DFT results

YRuPdSi2 (space group I-4m2) by HSE06 -> density of states within about 0.4 eV of the Fermi level 0.307 states/eV per atom
Y₂Pd₅Ag intermetallic (space group I4/mmm) by optB86b-vdW -> density of states within about 0.4 eV of the Fermi level 0.181 states/eV per atom